When cubic Mg3InN in #221 is calculated with DFT-r2SCAN, the mean atomic volume is 16.6 Å³ per atom. When triclinic K11Pt4(HSO3)4(SO3)4Br2Cl7 in #1 is calculated with DFT-r2SCAN, the formation energy is -1.53 eV per atom.